Simulation summary

Crystal, Case, Method, Remark, Gallium-69 contact hyperfine constant [MHz], ⁶⁹Ga anisotropic hyperfine parameter b (A∥ = a + 2b) [MHz]
hexagonal GaN, "Ga-site Sc neighboring interstitial N, charge 0, spin 1/2, about C1 symmetry, nucleus: Ga with 4 N at 1.92 to 1.94 Å, 2.75 Å from the atom with the most spin", r²SCAN on HSE06 geometries, the isotropic part lacks core polarization; in a test radical the isotropic part was over 25% off the all-electron value, 176, 18.4